At the optB86b-vdW on r2SCAN geometries level, Rh on Ir's site in IrSi [Pnma] (remark: not checked against measurements) shows a solution energy of Rh relative to bulk Rh and bulk Ir of -0.32 eV.